Computed values

PaAl3 [Pm-3m] by derived from our DFT code (r2SCAN), and from the RPA on the lowest face (on RPBE's orbitals, with r2SCAN's relaxation) => shear modulus × atomic spacing / surface energy (RPA) 11.9
CsCl-type TaMo by derived from our DFT code (r2SCAN), and from the RPA on the lowest face (on RPBE's orbitals, with r2SCAN's relaxation) => shear modulus × atomic spacing / surface energy (RPA) 6.5
MgAuGa [F-43m] by derived from our DFT code (r2SCAN), and from the RPA on the lowest face (on RPBE's orbitals, with r2SCAN's relaxation) => shear modulus × atomic spacing / surface energy (RPA) 6.3
TiNbNi6 [No. 25] by derived from VASP (r2SCAN), and from the RPA on the lowest face (on RPBE's orbitals, with r2SCAN's relaxation) => shear modulus × atomic spacing / surface energy (RPA) 7.7